LDA predicts that GaAlMgO4 in Cmc21, no. 36 (remark: doubtful: it includes the strain energy of another functional's geometry) has a ΔE_mix vs. Cmcm MgAl2O4 and Cmcm MgGa2O4 of 6.225 meV atom⁻¹.